| crystal | space group | method | lowest optical phonon at the zone centre (negative if imaginary) [cm⁻¹] |
|---|---|---|---|
| monoclinic Ba2TcH7 | Cm | HSE | 46.29 |